A gain peak (mostly the bend of NH bonded to two Si; the highest in wavenumber of 3 such) in the infrared difference spectrum (after less before, reacting groups only, field normal to the surface, 20 cm-1 line width) of the step N-H* + SiH2I2 → N-SiH2I* + HI on (0001) surface of β-Si3N4 bearing 6.0 NH2 and 6.0 NH per square nanometer (computational cell 1.5 nm² in area) was studied in r2SCAN+rVV10 (remark: such values missed their lab check in r2SCAN+rVV10; the product may have lower forms), where its ν̃_harm equals 1243 1/cm.

Va_Si–H_i in c-elemental silicon (charge +1, C3v symmetry, local vibrational mode: the highest of 2, mainly a stretch of Si-H) was studied in r2SCAN, where its ν_harm equals 2196 1/cm, its vibrational wavenumber in the harmonic approximation using a cell with 64 sites and a single k point equals 2153 1/cm, its harmonic frequency with the defect's H replaced by D equals 1578 1/cm and its harmonic wavenumber for ²⁸Si → ³⁰Si substitution at a site 1.48 Å from the H atom of the defect equals 2193 1/cm.

The band of the O-H stretch of OH bonded to Si (2 modes per cell) at the reacting site before the step O-H* + GaMe3 → O-GaMe2* + CH4 on hydroxylated α-cristobalite SiO2(101) (single silanols, 4.9 OH/nm²) (computational cell 1.6 nm² in area) was studied in PBEsol (remark: such values missed their lab check in r2SCAN+rVV10), where its mean harmonic wavenumber weighted by IR intensity equals 3588 1/cm.

C_O–H_i in m-hafnium(IV) oxide (charge -1, at a 4-fold site of O, C1 symmetry, local vibrational mode: the highest of 2, mainly a stretch of C-H) was studied in HSE06 at r2SCAN's lattice, where its ν_harm equals 2942 1/cm.

Within HSE06 at r2SCAN's lattice, C_Al–Va_Al in α-aluminum(III) oxide (charge -3, C3 symmetry, local vibrational mode: the highest of 2, 2-fold degenerate) (remark: its lab check passed, but had no case like this) is found to have a ν_harm of 1188 1/cm.